First-principles data

- Ca2Te3O8 (space group C2/c): r2SCAN zz component of the Ca electric-field-gradient tensor in its principal axis system 1.56 ×10²¹ V/m², asymmetry parameter η of the Ca EFG tensor 0.99, magnitude of C<sub>Q</sub>(Ca) 1.54 MHz, highest Ca NQR frequency 0.295 MHz
- BaCuCo<sub>2</sub>F<sub>8</sub> (space group P-1, triclinic): r2SCAN+U calculated smallest direct band-gap energy E<sub>g</sub>,dir 1.49 eV
- Rb<sub>3</sub>Y<sub>2</sub>ScS<sub>6</sub> (space group C2/m, monoclinic): r2SCAN+rVV10 hole effective mass along the a axis 0.62 mₑ, b-axis hole mass m<sub>h</sub>,b 0.63 mₑ, out-of-plane hole effective mass (⊥ ab) 4.8 mₑ
- Ti<sub>2</sub>AuAl (space group P4/mmm, tetragonal): r2SCAN DOS(E<sub>F</sub>) (with SOC) 0.53 per eV per atom